Compound; Space group; Case; Theory; Remark; Surface energy γ [J/m^2]
KZrF5(001) surface; Immm; 9.1 Å thick film; DFT (LDA); doubtful: it includes the strain energy of another functional's geometry; 0.20
YScIn2N4(100) surface; I-4m2; 7.1 Å thick film; DFT-PBEsol; -; 0.97
Sc2ZrN3; Immm; (001) surface, 19.1 Å film; MS-B86bl; doubtful: it includes the strain energy of another functional's geometry; 2.56
CaScZnGa(110) surface; F-43m; 7.3 Å thick film; DFT-PBEsol; -; 1.00